First-principles data

At the PBEsol on rescaled r²SCAN geometries level, cleavage along a (10-10) plane doped with Si at N sites in hexagonal AlN (space group P63mc) (wurtzite structure, 1.62 Si per nm² or 1 per 4 primitive cells of the plane, neutral cell, cut between atomic planes 1.79 Å apart, with Al and N outermost on both sides) (remark: not checked against measurements) shows a change in rigid work of separation per Si atom relative to the pure crystal of -2.98 eV, an ideal cleavage strength (rigid separation, estimated at the opening where the r2SCAN stress peaks) of 37.7 GPa and a relative change in cohesive strength vs. the pure crystal (estimated at the r2SCAN peak-stress separation) of -10.5 %.